First-principles data

| crystal | space group | system | functional | remark | PAW-sphere p spin population of the atom [electrons] |
|---|---|---|---|---|---|
| θ-Al2O3 | - | complex formed by an aluminum monovacancy and the hydrogen interstitial, charge -1, spin 1/2, on the Al site with 4 O at a mean 1.77 Å, about Cs symmetry, nucleus: O with 2 Al at 1.89 to 1.90 Å, with the most spin | HSE06 | - | 0.711 |
| cubic MgO | Fm-3m, No. 225 | complex formed by lithium replacing magnesium and nitrogen replacing oxygen, charge -1, spin 1/2, about C4v symmetry, nucleus: N with 5 Mg at 2.10 to 2.14 Å and 1 Li at 2.23 Å, part of the defect and with the most spin | HSE06 | - | 0.514 |
| wurtzite AlN | P63mc | Ga on Al's site next to interstitial N, charge +1, spin 1, about Cs symmetry, nucleus: N with 3 Al at 1.87 to 1.91 Å and 1 Ga at 1.89 Å, 2.85 Å from the atom with the most spin, mean of 2 alike | HSE06 | - | 0.021 |
| monoclinic ZrO2 | P21/c | Tc on Zr's site, charge +1, spin 1, about C1 symmetry, nucleus: O with 1 Tc at 2.13 Å, 3 Zr at 2.20 to 2.31 Å and 1 O at 2.42 Å, 2.13 Å from the atom with the most spin | HSE06 | - | -0.015 |
| monoclinic HfO2 | P21/c | Sc on Hf's site next to interstitial Cu, charge -1, spin 1/2, about C1 symmetry, nucleus: O with 4 Hf at 2.09 to 2.30 Å and 1 Cu at 2.27 Å, 2.27 Å from the atom with the most spin | HSE06 | this charge is never the stable one | 0.046 |